Q: What does HISS give for the Sn–vacancy complex (SnGa–VGa) in zinc-blende GaAs (total magnetic moment 1 μB for q = -1 and 0 μB for q = -2) (remark: from an extrapolated curve; such barriers missed their lab check, and real ones can be far lower)?
A: The classical electron trapping barrier from configuration-coordinate potential energy curves, defect charge -1 before capture is 0.29 eV.

Task: estimate the LAK on r2SCAN geometries result for an In atom (neighbours O at 2.08, 2.08, 2.12, 2.13 and 2.34 Å; nearest metal In at 2.94 Å; 2.32 Å from the defect) at an O vacancy (charge +2; the missing O was bonded to 3 In; nearest metals In at 2.3 Å, In at 2.4 Å, In at 2.8 Å, In at 3.6 Å and In at 3.6 Å) in amorphous In-Ga-Zn-O (In:Ga:Zn = 4:1:1) (remark: such values missed their lab check, which had only other elements; a learned potential made the glass; includes a lasting rearrangement of the glass).
Answer: ¹¹⁵In NQCC (C_Q) 273 MHz and quadrupolar asymmetry parameter ηQ 0.06

Task: estimate the r2SCAN+rVV10 result for the etch reaction SrF2(s) + 2 CO(g) → SrF2(CO)2(g) of bulk SrF2 (Fm-3m).
Answer: overall reaction energy per atom removed 3.94 eV

Q: What does r2SCAN meta-GGA give for nitrogen substituting for silicon with added hydrogen close to the interface between HfO2 and Si(001) (1.8 Å beneath the top (001) surface of Si in contact with HfO2, interface 1) (remark: one site in one model; one charge is only metastable; the passivant doesn't stay bonded at the defect; includes a wider rearrangement of the stack; the same calculation in HSE06 missed its lab check)?
A: The (+2/+1) charge transition level above the Si VBM is -0.16 eV.